First-principles data

Compound & Space group & Case & experiment & Method & Remark & Result \\
\hline
Be$_{2}$Si$_{9}$S$_{20}$ & I$\bar{4}$2m & temperature: 300 & - & Boltzmann equation in r2SCAN & - & average lattice thermal conductivity at room temperature from the Boltzmann transport equation with r2SCAN 3.84 W m⁻¹ K⁻¹; r2SCAN average phonon linewidth-to-frequency ratio at room temperature 1.5 %; wave-like tunneling fraction of the lattice thermal conductivity at room temperature from the Boltzmann transport equation with r2SCAN 13.42 % \\
rhombohedral lanthanum tungsten nitride & - & temperature: 300 & - & Boltzmann equation in r2SCAN & - & average lattice thermal conductivity at room temperature from the Boltzmann transport equation with r2SCAN 7.51 W m⁻¹ K⁻¹; minimum principal component of κ$_{ph}$(300 K) from the BTE at the r²SCAN level 6.86 W m⁻¹ K⁻¹; highest-to-lowest directional ratio of lattice thermal conductivity κ$_{l}$ at room temperature obtained by solving the BTE with r2SCAN force constants 1.14; mean phonon Γ/ω at room temperature (r2SCAN BTE) 1.87 %; wave-like tunneling fraction of the lattice thermal conductivity at room temperature from the Boltzmann transport equation with r2SCAN 6.75 % \\
InP$_{2}$N$_{4}$ & P$\bar{6}$2m & temperature: 300 & - & Boltzmann equation in r2SCAN & - & average lattice thermal conductivity at room temperature from the Boltzmann transport equation with r2SCAN 27.53 W m⁻¹ K⁻¹; smallest principal value of the lattice thermal conductivity tensor at room temperature calculated with the r²SCAN functional 13.94 W m⁻¹ K⁻¹; lattice thermal conductivity anisotropy κ$_{max}$/κ$_{min}$ at room temperature (r2SCAN) 2.5; r2SCAN average phonon linewidth-to-frequency ratio at room temperature 0.6 %; wave-like tunneling fraction of the lattice thermal conductivity at room temperature from the Boltzmann transport equation with r2SCAN 0.59 % \\
Al2GeTe & I-42d & temperature: 300 & - & Boltzmann equation in r2SCAN+rVV10 & - & average lattice thermal conductivity at room temperature from the Boltzmann transport equation with r2SCAN 22.42 W m⁻¹ K⁻¹; minimum principal component of κ$_{ph}$(300 K) from the BTE at the r²SCAN level 21.21 W m⁻¹ K⁻¹; highest-to-lowest directional ratio of lattice thermal conductivity κ$_{l}$ at room temperature obtained by solving the BTE with r2SCAN force constants 1.09; mean phonon Γ/ω at room temperature (r2SCAN BTE) 0.73 %; wave-like tunneling fraction of the lattice thermal conductivity at room temperature from the Boltzmann transport equation with r2SCAN 0.72 % \\
Cr$_{7}$Cs$_{6}$Te$_{10}$ & Amm2 & temperature: 300 & - & Boltzmann equation in r2SCAN & without scattering by spins & average lattice thermal conductivity at room temperature from the Boltzmann transport equation with r2SCAN 0.39 W m⁻¹ K⁻¹; minimum principal component of κ$_{ph}$(300 K) from the BTE at the r²SCAN level 0.25 W m⁻¹ K⁻¹; highest-to-lowest directional ratio of lattice thermal conductivity κ$_{l}$ at room temperature obtained by solving the BTE with r2SCAN force constants 1.97 \\
sulvanite NbCu$_{3}$Te$_{4}$ & P$\bar{4}$3m & temperature: 300 & - & Boltzmann equation in r2SCAN & - & average lattice thermal conductivity at room temperature from the Boltzmann transport equation with r2SCAN 5.05 W m⁻¹ K⁻¹; minimum principal component of κ$_{ph}$(300 K) from the BTE at the r²SCAN level 5.05 W m⁻¹ K⁻¹; highest-to-lowest directional ratio of lattice thermal conductivity κ$_{l}$ at room temperature obtained by solving the BTE with r2SCAN force constants 1.00; mean phonon Γ/ω at room temperature (r2SCAN BTE) 1.06 %; wave-like tunneling fraction of the lattice thermal conductivity at room temperature from the Boltzmann transport equation with r2SCAN 0.94 % \\
ZnO & F-43m & temperature: 300, grain: 20 & ZnO (P63mc): thermal conductivity 60 W/(m K) (ceramic, 298 K, 0.5% porosity) & Boltzmann equation in r2SCAN & - & average lattice thermal conductivity at room temperature from the Boltzmann transport equation with r2SCAN 52.90 W m⁻¹ K⁻¹; minimum principal component of κ$_{ph}$(300 K) from the BTE at the r²SCAN level 52.90 W m⁻¹ K⁻¹; highest-to-lowest directional ratio of lattice thermal conductivity κ$_{l}$ at room temperature obtained by solving the BTE with r2SCAN force constants 1.00; mean phonon Γ/ω at room temperature (r2SCAN BTE) 0.70 %; wave-like tunneling fraction of the lattice thermal conductivity at room temperature from the Boltzmann transport equation with r2SCAN 1.00 %; phonon thermal conductivity for 20 nm grains at room temperature calculated with r2SCAN 11.8 W m⁻¹ K⁻¹ \\
TaAg$_{3}$Te$_{4}$ & P$\bar{4}$3m & temperature: 300 & - & Boltzmann equation in r2SCAN+rVV10 & - & average lattice thermal conductivity at room temperature from the Boltzmann transport equation with r2SCAN 2.20 W m⁻¹ K⁻¹; minimum principal component of κ$_{ph}$(300 K) from the BTE at the r²SCAN level 2.20 W m⁻¹ K⁻¹; highest-to-lowest directional ratio of lattice thermal conductivity κ$_{l}$ at room temperature obtained by solving the BTE with r2SCAN force constants 1.00; mean phonon Γ/ω at room temperature (r2SCAN BTE) 2.15 %; wave-like tunneling fraction of the lattice thermal conductivity at room temperature from the Boltzmann transport equation with r2SCAN 2.34 % \\
TiPtO$_{4}$ & I4$_{1}$md & temperature: 300 & - & Boltzmann equation in r2SCAN & - & average lattice thermal conductivity at room temperature from the Boltzmann transport equation with r2SCAN 14.92 W m⁻¹ K⁻¹; minimum principal component of κ$_{ph}$(300 K) from the BTE at the r²SCAN level 14.12 W m⁻¹ K⁻¹; highest-to-lowest directional ratio of lattice thermal conductivity κ$_{l}$ at room temperature obtained by solving the BTE with r2SCAN force constants 1.17; mean phonon Γ/ω at room temperature (r2SCAN BTE) 1.47 %; wave-like tunneling fraction of the lattice thermal conductivity at room temperature from the Boltzmann transport equation with r2SCAN 3.51 % \\
Ta$_{3}$HfO$_{6}$ & R$\bar{3}$ & temperature: 300 & - & Boltzmann equation in r2SCAN & - & average lattice thermal conductivity at room temperature from the Boltzmann transport equation with r2SCAN 12.83 W m⁻¹ K⁻¹; minimum principal component of κ$_{ph}$(300 K) from the BTE at the r²SCAN level 12.16 W m⁻¹ K⁻¹; highest-to-lowest directional ratio of lattice thermal conductivity κ$_{l}$ at room temperature obtained by solving the BTE with r2SCAN force constants 1.16; mean phonon Γ/ω at room temperature (r2SCAN BTE) 0.91 %; wave-like tunneling fraction of the lattice thermal conductivity at room temperature from the Boltzmann transport equation with r2SCAN 1.47 % \\
NaLaFe6Pt2Sb24 & R-3 & temperature: 300 & - & Boltzmann equation in r2SCAN & - & average lattice thermal conductivity at room temperature from the Boltzmann transport equation with r2SCAN 3.13 W m⁻¹ K⁻¹; minimum principal component of κ$_{ph}$(300 K) from the BTE at the r²SCAN level 3.12 W m⁻¹ K⁻¹; highest-to-lowest directional ratio of lattice thermal conductivity κ$_{l}$ at room temperature obtained by solving the BTE with r2SCAN force constants 1.01; mean phonon Γ/ω at room temperature (r2SCAN BTE) 0.80 %; wave-like tunneling fraction of the lattice thermal conductivity at room temperature from the Boltzmann transport equation with r2SCAN 7.00 % \\
Li2CuTaTe4 & P-42m & temperature: 300 & - & Boltzmann equation in r2SCAN & - & average lattice thermal conductivity at room temperature from the Boltzmann transport equation with r2SCAN 3.04 W m⁻¹ K⁻¹; minimum principal component of κ$_{ph}$(300 K) from the BTE at the r²SCAN level 2.00 W m⁻¹ K⁻¹; highest-to-lowest directional ratio of lattice thermal conductivity κ$_{l}$ at room temperature obtained by solving the BTE with r2SCAN force constants 2.55; r2SCAN average phonon linewidth-to-frequency ratio at room temperature 2.3 %; wave-like tunneling fraction of the lattice thermal conductivity at room temperature from the Boltzmann transport equation with r2SCAN 1.16 % \\